| Formula | Symmetry | Case | Method | max. atomic spin moment m_s [μ_B] |
|---|---|---|---|---|
| monoclinic MoTeS4 | P2/m, no. 10 | (100) in-plane biaxial strain of +3% | HSEsol | 1.877 |
| tetragonal FeO2 | P42nm, no. 102 | uniaxial ε_[100] = +1.6%, ε_⊥ = 0 | PBE0 | 1.893 |